{"compound": "Ca1 Ga1 Ir2 Y1", "space_group": "Imm2", "method": "PET-MAD-S 1.6 (machine-learned potential)", "volume per atom [Å^3/atom]": 20.2}
{"compound": "C1 N1 Na1 O1", "space_group": "Cmcm", "method": "rVV10", "softest optical mode frequency at q = 0 (negative if unstable) [cm^-1]": 90.06}
{"compound": "Co1 Mn1 N2 Zn6", "space_group": "I4/mmm", "method": "PBEsol", "remark": "doubtful", "volume per atom [Å^3/atom]": 12.5}
{"compound": "B1 Ga1 P2", "space_group": "P-4m2", "system": "+1.6% uniaxial strain parallel to [100]", "method": "evGW@r2SCAN", "calculated smallest direct gap [eV]": 1.579}